{"formula": "CrSi2", "sg": "P6422", "xc": "MACE-MPA-0 (machine-learned potential)", "formation energy from the elements [eV per atom]": -0.32, "experimental value": "formation enthalpy = -100.4 kJ/mol (C40, 298 K)"}
{"formula": "Ga6AlP3As4", "sg": "R3m", "case": "uniaxially strained by +3% along [11-20], zero transverse strain", "xc": "PBEsol", "mean distance to the closest neighbouring atom [Å]": 2.407, "shortest Ga–X distance (X in the first shell) [Å]": 2.366, "longest Ga–neighbour distance in the first coordination sphere [Å]": 2.463}
{"formula": "Pd4GeSi", "sg": "P-6m2", "xc": "PBE", "formation energy from the elements [eV per atom]": -0.44}
{"formula": "Pb7SSe3Te3", "sg": "Cm", "case": "+3% shear strain between [100] and [010]", "xc": "PET-OMAD-S (machine-learned potential)", "remark": "doubtful: the cells may differ in a second way, such as a distortion that only some of them made, so their differences needn't come from the stated change", "strain energy per atom [meV atom⁻¹]": -0.282, "shear component of the stress tensor [GPa]": 0.258}
{"formula": "Ni4SiGe3", "sg": "Pmn21", "case": "uniaxially strained by +3% along [001]", "xc": "SCAN", "density of states N(E) averaged over approximately EF ± 0.4 eV [states/eV per atom]": 0.318}
{"formula": "cobalt aluminide", "sg": "P213", "xc": "PBE", "density of states N(E) averaged over approximately EF ± 0.2 eV [states/eV per atom]": 0.749}
{"formula": "Ba3Ti2SnO9", "sg": "Cmmm", "case": "[010]–[100] shear strain: +1.12%", "xc": "PBE", "strain energy per atom [meV atom⁻¹]": 0.464, "shear component of the stress tensor [GPa]": 0.979}
{"formula": "SnZnSSe", "sg": "P-6m2", "case": "P = 4 GPa", "xc": "LDA", "remark": "doubtful: the gap is so narrow that the bands may be crossed or inverted", "theoretical lowest direct band-gap energy E_dir [eV]": 0.328}
{"formula": "Zn2SSe", "sg": "P63mc", "xc": "SevenNet-l3i5 (machine-learned potential)", "cell volume per atom [Å^3/atom]": 21.9}
{"formula": "half-Heusler TaFeSb", "sg": "F-43m", "xc": "MS2", "harmonic average of the effective mass of holes over crystal directions [m_0]": 0.918}
{"formula": "anhydrite (calcium sulfate)", "sg": "Cmcm", "xc": "AM05", "remark": "doubtful", "harmonic average of the effective mass of holes over crystal directions [m_0]": 3.602}
{"formula": "CdHg4ZnS6", "sg": "Cm", "xc": "Stillinger-Weber (force field)", "remark": "without LO-TO splitting", "ω_max(Γ) [cm^-1]": 411}